| Formula | Symmetry | Case | Functional | Remark | Result |
|---|---|---|---|---|---|
| YAgCu | I4mm | Ca substituting for Y, 1 in 9 | DFT-PBEsol | - | electronic DOS in a window of about ±0.4 eV centered on the Fermi energy 0.419 states/eV per atom |
| Sc2AsSb | R-3m | Ge substituting for Sb, 1 in 7 | DFT-r2SCAN | - | electronic DOS in a window of about ±0.4 eV centered on the Fermi energy 0.206 states/eV per atom |
| Hf5N6Nb | R32, no. 155 | tin incorporated on the hafnium sublattice (site 2 of 2), x_Sn = 10% | r2SCAN-L | - | electronic DOS in a window of about ±0.4 eV centered on the Fermi energy 0.304 states/eV per atom |
| CaGa2Pd4Y | P-6m2, no. 187 | neutral gallium-site vacancy, supercell of 32 atoms | DFT-PBEsol | - | electronic DOS in a window of about ±0.4 eV centered on the Fermi energy 0.482 states/eV per atom |
| Sr2Ir3AuGa4 | C222 | Al substituting for Ga (site 1 of 3), 1 in 12 | DFT-PBEsol | - | electronic DOS in a window of about ±0.4 eV centered on the Fermi energy 0.460 states/eV per atom |
| MoP (molybdenum phosphide) | P3m1, no. 156 | lutetium incorporated on the molybdenum sublattice, 1/18 substitution | SCAN+rVV10 | - | electronic DOS in a window of about ±0.4 eV centered on the Fermi energy 0.399 states/eV per atom |
| WMoCrC3 | P-6 | Ti substituting for Cr, 1 in 6 | optB86b-vdW | - | electronic DOS in a window of about ±0.4 eV centered on the Fermi energy 0.349 states/eV per atom |
| GaPd2SiSr | P4/nmm, no. 129 | - | MS0 | - | electronic DOS in a window of about ±0.4 eV centered on the Fermi energy 0.527 states/eV per atom |
| InMg2Ru | P6_3/mmc, no. 194 | cadmium incorporated on the indium sublattice, 1/8 substitution | DFT-PBEsol | - | electronic DOS in a window of about ±0.4 eV centered on the Fermi energy 0.529 states/eV per atom |
| L12 Pd3Ti | - | silver incorporated on the palladium sublattice, 1/24 substitution | DFT-r2SCAN | doubtful | electronic DOS in a window of about ±0.4 eV centered on the Fermi energy 1.029 states/eV per atom |
| Nb2CSb | R-3m | neutral Nb vacancy, 28-atom cell | r2SCAN+SOC | - | electronic DOS in a window of about ±0.4 eV centered on the Fermi energy 0.522 states/eV per atom |
| Cr2MoO6V | R3, no. 146 | antimony incorporated on the chromium sublattice (site 2 of 2), 1/8 substitution | DFT-r2SCAN | - | electronic DOS in a window of about ±0.4 eV centered on the Fermi energy 0.207 states/eV per atom; electron spin polarization in an energy window around E_F -97.95 %; M_tot per cell 1 μ_B; highest spin moment of any atom 2.580 μ_B |
| Ca3N3W | P6_3/m, no. 176 | carbon incorporated on the nitrogen sublattice, 1/12 substitution | r2SCAN+rVV10 | - | electronic DOS in a window of about ±0.4 eV centered on the Fermi energy 0.347 states/eV per atom |
| EuI4La | C2/c, no. 15 | sulfur incorporated on the iodine sublattice (site 2 of 2), 1/16 substitution | DFT-HSE06 | doubtful | electronic DOS in a window of about ±0.4 eV centered on the Fermi energy 0.069 states/eV per atom; electron spin polarization in an energy window around E_F 2.98 % |
| La2Ni3PtSi4 | P-4m2, no. 115 | - | DFT (LDA) | - | electronic DOS in a window of about ±0.4 eV centered on the Fermi energy 0.573 states/eV per atom |
| NiAs-type AlP | P63/mmc | Si substituting for P, 6.25% Si | HISS | - | electronic DOS in a window of about ±0.4 eV centered on the Fermi energy 0.111 states/eV per atom |
| Al2NiTi | P4/mmm, no. 123 | - | DFT-PBEsol | - | electronic DOS in a window of about ±0.4 eV centered on the Fermi energy 0.565 states/eV per atom |
| Ti5Si3 (pentatitanium trisilicide) | P6_3/mcm, no. 193 | bismuth incorporated on the titanium sublattice (8-fold site), 1/30 substitution | DFT-PBEsol | - | electronic DOS in a window of about ±0.4 eV centered on the Fermi energy 0.750 states/eV per atom |
| B4HfNb2 | Immm, no. 71 | neutral boron-site vacancy (3-fold site), supercell of 35 atoms | DFT-r2SCAN | - | electronic DOS in a window of about ±0.4 eV centered on the Fermi energy 0.216 states/eV per atom |
| Al3IrMg2 | R-3m, no. 166 | neutral magnesium on the aluminum site, supercell of 24 atoms | DFT-PBEsol | - | electronic DOS in a window of about ±0.4 eV centered on the Fermi energy 0.339 states/eV per atom |
| alpha-pentatantalum trisilicide | - | iron incorporated on the tantalum sublattice (site 3 of 3), x_Fe = 5% | DFT-r2SCAN | - | electronic DOS in a window of about ±0.4 eV centered on the Fermi energy 0.341 states/eV per atom; electron spin polarization in an energy window around E_F -1.91 %; M_tot per cell 3.447 μ_B; highest spin moment of any atom 2.988 μ_B |
| rock-salt HfC | Fm-3m | F substituting for C, 12.5% F | r2SCAN+rVV10 | - | electronic DOS in a window of about ±0.4 eV centered on the Fermi energy 0.215 states/eV per atom |
| AuMg3N | Pm-3m, no. 221 | neutral native magnesium interstitial, supercell of 40 atoms | DFT-PBEsol | doubtful | electronic DOS in a window of about ±0.4 eV centered on the Fermi energy 0.300 states/eV per atom |
| Co2Ni3Pd3 | P2/m, no. 10 | - | DFT-PBEsol | - | electronic DOS in a window of about ±0.4 eV centered on the Fermi energy 1.275 states/eV per atom; electron spin polarization in an energy window around E_F -59.17 %; highest spin moment of any atom 1.843 μ_B; excess enthalpy over a mechanical mixture of R-3m CoNi3 and R-3m CoPd3 33.15 meV per atom |